DFT results

## CsIF6 (space group R-3)
DFT-PBE results
net magnetic moment μ: 0.0 μB per atom

## ScAgBaTe3 (space group Cmcm)
HSEsol results
computed band gap E_g: 0.9 eV

## PaOCl3 (space group C2/m)
r2SCAN+rVV10 results
density: 4.61 g/cm³
ΔE vs. competing phases: -42 meV/atom
atomisation energy per atom: 5.41 eV atom⁻¹

## MnCd2S3 (space group Cm)
DFT-r2SCAN results
net magnetic moment μ: 0.0 μB per atom